Calculated properties

Lu<sub>2</sub>Ti<sub>3</sub>O<sub>7</sub>S<sub>2</sub>(100) (Cmc2<sub>1</sub>) was studied in r²SCAN, where its IP equals 7.02 eV.